Simulation summary

compound & space group & case & functional & remark & result \\
\hline
Ni2PTe2 & P63/mmc, #194 & atomically thin sheet, N = 3 layers & rVV10 & - & electronic DOS in a window of about ±0.2 eV centered on the Fermi energy 0.622 states/eV per atom \\
Sr2Cu & I4/mcm, #140 & (101) slab, 5.1 Å thin film & HSEsol & - & electronic DOS in a window of about ±0.2 eV centered on the Fermi energy 0.717 states/eV per atom \\
HfSeTe & C2/m & sheet, 2 layers & DFT (LDA) & - & electronic DOS in a window of about ±0.2 eV centered on the Fermi energy 0.146 states/eV per atom \\
Ti4MoN4 & I4/m, #87 & (101) slab, 10.7 Å thin film & r2SCAN+SOC & - & electronic DOS in a window of about ±0.2 eV centered on the Fermi energy 0.525 states/eV per atom \\
MgSn2As2 & R-3m & (11-20) surface, 4.0 Å film & DFT-PBEsol & - & electronic DOS in a window of about ±0.2 eV centered on the Fermi energy 0.453 states/eV per atom \\
Co3PdNi2 & P4/mmm, #123 & - & HISS & - & electronic DOS in a window of about ±0.2 eV centered on the Fermi energy 0.436 states/eV per atom; near-EF spin polarization -52.75 %; largest local magnetic moment (spin contribution) 2.291 Bohr magnetons \\
Fe5Co3PdNi & P4mm & - & HISS & - & electronic DOS in a window of about ±0.2 eV centered on the Fermi energy 0.183 states/eV per atom; near-EF spin polarization 2.37 %; largest local magnetic moment (spin contribution) 3.504 Bohr magnetons \\
Ag3Te & P63/mmc, #194 & (0001) slab, 7.1 Å thin film & r2SCAN+SOC & - & electronic DOS in a window of about ±0.2 eV centered on the Fermi energy 0.273 states/eV per atom \\
SrAgCu2Sb2 & P-3m1 & (10-10) surface, 3.8 Å film & r2SCAN+SOC & - & electronic DOS in a window of about ±0.2 eV centered on the Fermi energy 0.449 states/eV per atom \\
NdNi2Ge2 & I4/mmm & - & HSE12 & - & electronic DOS in a window of about ±0.2 eV centered on the Fermi energy 0.195 states/eV per atom; near-EF spin polarization 20.92 %; largest local magnetic moment (spin contribution) 3.071 Bohr magnetons \\
NiAs-type TiS & - & (11-20) slab, 14.4 Å thin film & DFT-PBEsol & - & electronic DOS in a window of about ±0.2 eV centered on the Fermi energy 0.713 states/eV per atom \\
Nb5AlSn2 & I4/mcm & (101) surface, 6.9 Å film & DFT (r2SCAN) & - & electronic DOS in a window of about ±0.2 eV centered on the Fermi energy 0.832 states/eV per atom \\
Ca2Pd2Ga & C2/c & - & BEEF-vdW & - & electronic DOS in a window of about ±0.2 eV centered on the Fermi energy 0.357 states/eV per atom \\
SrAg2GeSi & I4mm, #107 & - & DFT-PBEsol & - & electronic DOS in a window of about ±0.2 eV centered on the Fermi energy 0.296 states/eV per atom; G_VRH 42.73 GPa; isotropic Young's modulus in the Voigt–Reuss–Hill (VRH) scheme 108.5 GPa; elastic tensor component C11 137.6 GPa; elastic tensor component C12 28.45 GPa; elastic tensor component C13 60.47 GPa \\
V2GaC & R-3m, #166 & (11-20) slab, 5.8 Å thin film & DFT (r2SCAN) & - & electronic DOS in a window of about ±0.2 eV centered on the Fermi energy 0.590 states/eV per atom \\
LaScNi2Ga2 & P-3m1, #164 & (11-20) slab, 8.5 Å thin film & SG4 & - & electronic DOS in a window of about ±0.2 eV centered on the Fermi energy 0.973 states/eV per atom \\
Ti2SnN & R3m, #160 & (11-20) slab, 4.6 Å thin film & DFT-PBEsol & - & electronic DOS in a window of about ±0.2 eV centered on the Fermi energy 0.731 states/eV per atom \\
Ta4Mo & R-3m, #166 & (0001) slab, 14.1 Å thin film & DFT (LDA) & - & electronic DOS in a window of about ±0.2 eV centered on the Fermi energy 1.256 states/eV per atom \\
VCuAl & - & (001) film, about 8 Å thick, with Ag for the outermost Cu & rev-vdW-DF2+SOC & - & electronic DOS in a window of about ±0.2 eV centered on the Fermi energy 0.683 states/eV per atom \\
Zr5MoRh4 & P4/mmm, #123 & (110) slab, 9.3 Å thin film & hybrid DFT (HSE06) & doubtful & electronic DOS in a window of about ±0.2 eV centered on the Fermi energy 0.491 states/eV per atom \\
BaInP & Pnma, #62 & (100) slab, 7.6 Å thin film & DFT (r2SCAN) & doubtful & electronic DOS in a window of about ±0.2 eV centered on the Fermi energy 0.306 states/eV per atom \\
Sc3AsTe2 & C2/c, #15 & (010) slab, 18.0 Å thin film & hybrid DFT (HSE06) & - & electronic DOS in a window of about ±0.2 eV centered on the Fermi energy 0.510 states/eV per atom \\
Sr2Pd & I4/mcm, #140 & - & DFT (LDA) & - & electronic DOS in a window of about ±0.2 eV centered on the Fermi energy 0.500 states/eV per atom \\
TiIr4Al5 & P4/mmm, #123 & (110) slab, 6.2 Å thin film & DFT (r2SCAN) & - & electronic DOS in a window of about ±0.2 eV centered on the Fermi energy 0.627 states/eV per atom \\
Ta5Nb2 & I4/mmm, #139 & (101) slab, 9.7 Å thin film & hybrid DFT (HSE06) & - & electronic DOS in a window of about ±0.2 eV centered on the Fermi energy 0.790 states/eV per atom \\
NbVB & I4/mmm, #139 & (001) slab, 13.0 Å thin film & hybrid DFT (HSE06) & - & electronic DOS in a window of about ±0.2 eV centered on the Fermi energy 0.475 states/eV per atom \\
Co2ZnSn4 & R-3m, #166 & - & HISS & - & electronic DOS in a window of about ±0.2 eV centered on the Fermi energy 0.327 states/eV per atom \\
MgPtCuIn & F-43m, #216 & (110) slab, 11.2 Å thin film & DFT-PBEsol & - & electronic DOS in a window of about ±0.2 eV centered on the Fermi energy 0.358 states/eV per atom \\
MnNi3 & R-3m, #166 & (0001) slab, 10.1 Å thin film & DFT-PBEsol & - & electronic DOS in a window of about ±0.2 eV centered on the Fermi energy 1.377 states/eV per atom; near-EF spin polarization -14.73 %; largest local magnetic moment (spin contribution) 3.410 Bohr magnetons \\
MgAg2In & Fm-3m, #225 & (110) slab, 4.7 Å thin film & MS-B86bl & doubtful & electronic DOS in a window of about ±0.2 eV centered on the Fermi energy 0.354 states/eV per atom \\
TaRhGe & Pnma & (010) surface, 5.7 Å film & TASK & - & electronic DOS in a window of about ±0.2 eV centered on the Fermi energy 0.512 states/eV per atom \\
TlInSe & C2/m, #12 & (100) slab, 16.2 Å thin film & DFT-PBEsol & - & electronic DOS in a window of about ±0.2 eV centered on the Fermi energy 0.187 states/eV per atom \\